Task: estimate the HSE06 on r2SCAN geometries result for an O atom (bonded to 4 In; 2.87 Å from the defect) at interstitial H (charge -1; as H on metal; nearest metals In at 1.8 Å, In at 2.0 Å, In at 2.8 Å, In at 3.2 Å and In at 3.3 Å) in glassy In2O3 (remark: such values missed their lab check; a learned potential made the glass; usually not the lowest form at this charge).
Answer: ¹⁷O quadrupole coupling C_Q (eQV_zz/h) -2.07 MHz

Task: estimate the r2SCAN+rVV10 result for GaN (wurtzite), In content 8.33% of cation sites ((0001) film, -2% biaxial strain, one Ga44In4N48 SQS) (remark: not checked against measurements).
Answer: unit-cell parameter a 3.143 Å and lattice constant c 5.272 Å

Q: What does HSE06 give for V_O with 2 added F near the a-Al2O3/a-In3GaZn2O8 interface (depth in a-In3GaZn2O8 = 2.6 Å, relative to interface 1) (remark: one site in one model; not checked against measurements)?
A: The binding energy (positive if bound) relative to 2 separate atoms of interstitial F 5.9 Å into the amorphous In3GaZn2O8, Fermi level at the CBM of amorphous In3GaZn2O8 is 1.67 eV.

Task: estimate the ωB97X-D3(BJ) result for the reactant complex of the gas-phase reaction Si(CH3)2(N(CH3)2)2 + Si(NH2)(OSiH3)3 → Si(CH3)2(N(CH3)2)(NHSi(OSiH3)3) + HN(CH3)2 (singlet; second reactant: a molecular model of an amino group on oxide; surface modeled: silicon oxynitride).
Answer: ΔS with respect to the free reactants at 298 K and 1 bar -203.4 J/(mol K) and Hirshfeld group charge Q of the atoms originating from the first reactant 0.08 e

Task: estimate the r2SCAN+rVV10 result for the reaction O-H* + Ru(tmm)(CO)3 → O-Ru(CO)3(tmm·H)* (Ru(tmm)(CO)3 = tricarbonyl(trimethylenemethane)ruthenium) at a full inhibitor layer of butylphosphonic acid (bound by BuPO3H2 + OH* → PC4H10O3* + H2O; 3.4 per nm²) on amorphous TiO2 with 4.1 OH per nm² (1.46 nm² cell) (remark: not checked against measurements; from a constrained structure, not a true saddle; one patch of a glass that a learned potential made).
Answer: transition-state level, with the zero of energy at the separated reactants 5.17 eV, reaction barrier from the adsorbed state 5.90 eV and change in transition-state energy due to the inhibitor (inhibited − uninhibited, most favorable site on each) 4.88 eV

Q: What does PBEsol on r2SCAN+rVV10 geometries give for aluminum substituted on the hafnium site at the 180° domain wall on (010) in ferroelectric Pca2_1 Hf0.5Zr0.5O2 (with the tetragonal pattern kept and the polar layers in register, cations ordered in planes that alternate along c, at +1% biaxial strain across the polar axis, charge -1, defect at (0, 0, 0) of the non-polar parent's cell, one defect per 53 Å² of wall, wall moving with oxygen staying in its cation tetrahedron) (remark: not checked against measurements; the wall slides freely from some places; uncorrected for its images' field, which can attract the wall)?
A: The overall DW propagation barrier across the defect site (easier direction) is 0.533 eV and the overall barrier to wall passage through the defect, higher-barrier direction is 0.533 eV.

Task: estimate the rev-vdW-DF2 result for the surface reaction HCO_ads → CH_ads + O_ads on single-crystal Cu(111).
Answer: C-O bond length in the transition state (breaking bond) 1.96 Å, magnitude of the TS imaginary frequency with the slab atoms held fixed 407 cm-1, net Bader charge on the adsorbate in the activated complex -1.14 e and ΔZPE‡ (forward) -0.05 eV

Task: estimate the r2SCAN result for the Li interstitial (Li_i) in Al7InN8 (No. 8) (ordered alloy).
Answer: QTAIM charge of the Li atom with the defect in the +1 charge state 0.84 e

Q: What does r2SCAN+rVV10 give for one Cl atom on free-standing graphene with a six-atom hole (one ring) whose 6 rim atoms each carry one H?
A: The zero-point correction to the barrier to pass through the sheet from where it lands is 0.01 eV.

Q: What does PBEsol give for a Cd substitutional on Ta (CdTa) in B1 CTa (remark: not checked against measurements)?
A: The diagonal component of the isotropic elastic dipole tensor, P11 = P22 = P33 (positive for lattice expansion) is 8.9 eV.

Q: What does HSE06 give for an O substitutional on N adjacent to a Hf substitutional on Al (ON–HfAl) in wurtzite AlN (No. 186) (energetically preferred configuration in each charge state) (remark: not checked against measurements)?
A: The acceptor ionization energy (0/-1) is 4.86 eV, the pressure coefficient of ε(0/-1) − EV is 6 meV/GPa and the pressure dependence of the (0/-1) level depth below EC, d(EC − ET)/dP is 37 meV/GPa.

Q: What does B2GP-PLYP-D3(BJ)//ωB97X-D3(BJ) give for gaseous Ru(NMe2)2 (name: bis(dimethylamido)ruthenium) (remark: the singlet is spin-contaminated, so the true gap is probably about twice this)?
A: The electronic energy difference (singlet minus triplet) is 0.25 eV.

Q: What does ωB97M-V//ωB97X-D3(BJ) give for gaseous MoCl4(NEt2)⁻ (triplet, anion of: tetrachloro(diethylamido)molybdenum) (remark: the singlet is spin-contaminated, so the true gap is probably about twice this)?
A: The electronic energy difference (singlet minus triplet) is 0.37 eV.

Task: estimate the r2SCAN-D4//ωB97X-D3(BJ) result for the gas-phase dissociation MoMeCl3 → MoMeCl2 + Cl (remark: not checked against measurements).
Answer: dissociation energy at 0 K 3.96 eV

Q: What does binary-encounter-Bethe (BEB) theory on Hartree-Fock orbitals with an ωB97M-V threshold give for gaseous IrO2H2 (name: dihydridodioxoiridium) (remark: not checked against measurements; its ionization threshold is unsure; Hartree-Fock's electronic state may differ from DFT's)?
A: The maximum total electron ionization cross section σ_max is 7.63 Å² and the energy of the electron-impact ionisation cross-section maximum is 92 eV.

Task: estimate the B2GP-PLYP-D3(BJ)//ωB97X-D3(BJ) result for the gas-phase dissociative electron attachment e⁻ + SbFBr2 → SbFBr + Br⁻ (remark: not checked against measurements).
Answer: thermochemical reaction threshold ΔE(0 K) -0.36 eV